DFT results

Q: What does PBE0-D3(BJ) give for the gas-phase reaction Hf(MeCp)2Me(OMe) + HF → Hf(MeCp)2MeF + MeOH?
A: The transition-state imaginary wavenumber (magnitude) is 208 1/cm, the d(F-H) of the breaking bond in the transition state is 1.083 Å, the d(Hf-O) of the breaking bond in the transition state is 2.103 Å, the O-H distance of the forming bond at the TS is 1.245 Å and the Hf-F distance of the forming bond at the TS is 2.560 Å.

Q: What does r2SCAN on r2SCAN+rVV10 geometries give for an F atom (in ClF2; bonded to Cl; F-Cl 1.64 Å) of reacted ClF3 (split into ClF2HO (with OH from the slab, with no bond to the surface) and F (on Si)) on silanol-terminated SiO2 (α-cristobalite, (101) face) with 4.9 single ≡Si–OH sites per nm² (adsorbed at an areal density of 0.61/nm²) (remark: other products may be lower)?
A: The initial-state Bader charge of F (no core hole) is -0.39 e.